| crystal | symmetry | functional | larger of the electron and hole Fröhlich coupling constants, using r2SCAN phonons |
|---|---|---|---|
| rhombohedral AlGaTeS | R3m | r2SCAN's bands and phonons, by Fröhlich's formula | 0.4 |
| HgBeTe2 | I-42d | r2SCAN's bands and phonons, by Fröhlich's formula | 0.9 |